{"formula": "ScBiSb2Se2Te4", "case": "2D sheet", "xc": "PBE", "enthalpy of mixing from the two-dimensional end members BiSbSeTe2 and ScSbSeTe2 of the same structure type [meV atom⁻¹]": 12.01}